Compound & Symmetry & System & Theory & Remark & Result \\
\hline
KNaTa$_2$O$_6$ & No. 123 & - & HSE06 hybrid DFT & - & calculated bandgap energy 3.60 eV \\
CoPtNi$_2$Al$_4$ & No. 99 & Mn$_{\mathrm{Co}}$ defect, 1 out of 4 & DFT (PBEsol) & - & substitution energy E$_{sub}$ 0.65 eV \\
Pd$_5$SnTe$_2$ & No. 139 & - & HSE06+D3(BJ) & - & calculated bandgap energy 0.00 eV \\
PrFe$_4$As$_{12}$ & No. 204 & neutral Fe$_{\mathrm{i}}$ defect, 34-site supercell & DFT (PBEsol) & doubtful & maximum change in position of a host atom 0.248 Å \\
HPbOI & No. 12 & neutral F$_{\mathrm{i}}$ defect, 32-atom cell, chemical potentials of the pure elements & mBEEF & doubtful: it includes the strain energy of another functional's geometry & formation enthalpy -1.12 eV \\
Mg$_2$AuSn & No. 123 & (110) surface plane, film 13.8 angstroms in thickness & DFT (PBEsol) & - & surface energy 0.78 J m⁻² \\
Sr$_2$Sc$_4$SO$_7$ & No. 12 & - & MACE-MPA-0 (machine-learned potential) & - & transverse acoustic velocity v$_T$ in polycrystalline form 3.778 km s⁻¹; Θ$_D$ (elastic) 521.9 K \\
ZrMoN$_2$ & No. 157 & (10$\bar{1}$0) surface plane, film 15.1 angstroms in thickness & DFT (PBEsol) & - & surface energy 3.25 J m⁻² \\